{"compound": "Ta2N", "space_group": "P-31m", "method": "DFT (r2SCAN)", "density of states N(E) averaged over approximately E_F ± 0.2 eV [states/eV per atom]": 0.320}
{"compound": "Pd3NiGe4", "space_group": "No. 6", "system": "pressure: 10 GPa", "method": "RPBE", "density of states N(E) averaged over approximately E_F ± 0.2 eV [states/eV per atom]": 0.284}